Crystal; Symmetry; Functional; Result
ThV2O6(SeO3); Pbcm; r2SCAN; "hole eff. mass (b direction) 7.4 m₀; hole effective mass along c 13 m₀; mh* (∥ a) 26 m₀"
K2ZnSi2O6; C2221; r2SCAN shifted to the HSE06 gap; "refractive index at 589 nm for light polarized along a 1.59; refractive index nb at 589 nm 1.60; c-axis refractive index at 589 nm 1.59"
BaZrGe2O7; C2; r2SCAN; "absolute value of the nuclear quadrupole coupling constant of zirconium 31.4 MHz; frequency of the uppermost Zr NQR line 9.39 MHz; EFG Vzz (Ge) -7.15 ×10²¹ V/m²; asymmetry parameter η of the Ge EFG tensor 0.91; absolute value of the nuclear quadrupole coupling constant of germanium 33.9 MHz; frequency of the uppermost Ge NQR line 5.25 MHz"
Sc2Au6In; C2/m; r2SCAN; "average Bader volume of Sc 10.4 Å^3; average Bader volume of Au 21.7 Å^3; average Bader volume of In 16.4 Å^3"
Zr2MnRh; P4/mmm; r2SCAN; net spin moment 0.47 Bohr magnetons per atom
C16H12N2S4; P-1; r2SCAN+rVV10; "effective electron mass at 15° to the [101] direction 1.8 m₀; me* at 22° from the (100) plane normal 5.7 m₀; me* at 25° from the (010) plane normal 7.7 m₀"
Pd6GaGe; P4/mmm; r2SCAN; "Pd-4d N(EF) per eV per Pd atom 0.76; Ga-4s N(EF) per eV per Ga atom 0.23; Ga-4p N(EF) per eV per Ga atom 0.17; Ge-4s N(EF) per eV per Ge atom 0.067; Ge-4p N(EF) per eV per Ge atom 0.26"
SrLaAuZn; P4mm; r2SCAN; "real permittivity ε′ at 633 nm -8.5; imaginary part of the dielectric function at 633 nm 13"
AgFe2Cl6; C2; r2SCAN+U+rVV10; "hole eff. mass (b direction) 3.6 m₀; hole effective mass at 4° from the a axis 4.1 m₀; hole effective mass at 4 degrees from the direction perpendicular to the ab plane 26 m₀"
Ta2RuPtSn2; I-42d; r2SCAN; "average Bader volume of Ta 16.1 Å^3; average Bader volume of Ru 21.4 Å^3; average Bader volume of Pt 24.7 Å^3; average Bader volume of Sn 20.4 Å^3"
TbH2; Fm-3m; r2SCAN; "real permittivity ε′ at 633 nm 3.4; imaginary part of the dielectric function at 633 nm 0.40"
BaTiNiAs2; I-4m2; r2SCAN; "band-gap shift per unit pressure -12.2 meV/GPa; theoretical V(dE_g/dV) 0.83 eV; theoretical volume deformation potential of the minimum direct band gap 1.42 eV; bulk modulus B 68.0 GPa"